Computed values

Calculations on a 2D slab of BiSbSeTe2 (double layer, interlayer rotation 180°, Te at the Sb top site) with r²SCAN+D3(BJ) yield an adhesion energy between the two layers of 0.307 J/m².
Calculations on orthorhombic TaWCN [Pmm2, #25] with DFT-PBEsol yield a formation energy of -0.77 eV per atom.
Calculations on hexagonal MgCu2Sn [P63/mmc, #194] with SCAN yield a mean density of states in a window of roughly ±0.4 eV centred on E_F of 0.232 states/eV per atom.
With rev-vdW-DF2, we obtain for rock-salt ScN a Hill shear modulus of 163.2 GPa, an E_Hill of 388.0 GPa, a C11 of 417.1 GPa, a C12 of 102.9 GPa, a C44 of 167.5 GPa and a ν_VRH of 0.189.
Calculations on monoclinic AlGaP2O8 [C2, #5] (2/2 superlattice) with DFT (LDA) yield an electron band mass of 0.62 m_e.
With rev-vdW-DF2, we obtain for a 2D slab of C (parallel-stacked bilayer, C on top of C) an adhesion energy between the two layers of 0.271 J/m².
Calculations on trigonal InAuB2C2 [P-3m1, #164] with DFT (LDA) yield a mean density of states in a window of roughly ±0.4 eV centred on E_F of 0.347 states/eV per atom.
Calculations on InGaPSb [P3m1] with LAK yield a computed electronic band gap of 0.00 eV.
Calculations on a sheet of WS2 (two layers, turned 180°, S over W) with rev-vdW-DF2 yield an adhesion energy between the two layers of 0.400 J/m².
Calculations on tetragonal Li2SrTaNbO7 [P4/mmm, #123] (2/2 superlattice) with DFT-PBEsol yield a directional harmonic mean hole mass ⟨1/m_h*⟩⁻¹ of 1.633 m_e.
Calculations on a 2D slab of WTe2 (bilayer, 180° twist, Te above a hollow site) with rev-vdW-DF2 yield an IP of 4.96 eV.
With DFT-PBE, we obtain for orthorhombic Cs4LiAgBi2 [Amm2, #38] (2/2 superlattice) an average volume per atom of 46.4 Å3/atom.